HSE06 predicts that LiAlTe₂ (lithium aluminum telluride) in P3m1 has a highest Γ-point phonon frequency of the simulation cell of 363.9 cm^-1.
r²SCAN gives Li3VS3Se in R3m a highest Γ-point phonon frequency of the simulation cell of 524.2 cm^-1.